Computed values

Q: What does optB88-vdW//rev-vdW-DF2 give for the reaction Mo(C6H6)* → Mo(cyclo[CCHCHCHCHCH])* + H* on Si-terminated hexagonal MoSi2(10-11) (remark: this method puts whole depositions too far uphill)?
A: The surface reaction energy ΔE, each adsorbate in its own cell is 0.37 eV.

Q: What does transition-state theory on optB88-vdW//r2SCAN+rVV10 give for the reaction Ru(tmm)(CO)3 → Ru(CO)3* + tmm* (Ru(tmm)(CO)3 = tricarbonyl(trimethylenemethane)ruthenium) at a full inhibitor layer of hexanethiol (bound by HexSH → C6H13S* + ½ H2; 6.1 per nm²) on clean Cu(111) (surface cell area 1.48 nm², p = 10 Pa) (remark: not checked against measurements; from a constrained structure, not a true saddle; the final products' energy is unknown; the inhibitors move aside, over an unknown barrier; with estimated vibrations)?
A: The log10 of the net turnover frequency in s⁻¹ at 150 °C, neglecting competing reactions is -93.7, the log10 of the net turnover frequency in s⁻¹ at 250 °C, neglecting competing reactions is -75.8 and the log10 of the net turnover frequency in s⁻¹ at 350 °C, neglecting competing reactions is -63.7.

Q: What does scalar-relativistic r2SCAN give for an isolated pair of neutral Tc and Pt atoms (lowest electronic state found, relative to the separate atoms) (remark: not checked against measurements)?
A: The interaction potential at an internuclear distance of 0.9 Å is 409.2 eV and the interaction potential at an internuclear distance of 1 Å is 246.3 eV.

Q: What does GGA-PBEsol give for a missing Zr atom (V_Zr) in ZrAl [Cmcm] (remark: the same calculation in r2SCAN missed its lab check on diffusion in compounds; its lowest form is Al vacancy plus Al on Zr's site)?
A: The activation energy for migration along [100] is 1.66 eV, the activation energy for diffusion along a (formation + migration), stoichiometric crystal at 300 °C is 4.42 eV, the diffusion barrier along [100] with the lowest metastable state along the pathway as the energy zero is 1.45 eV, the migration energy E_m (∥ b) is 2.06 eV, the total diffusion barrier along the b axis including defect formation, at stoichiometry and 300 °C is 4.81 eV and the migration energy along b, referenced to the lowest-energy metastable state on the migration path is 1.85 eV.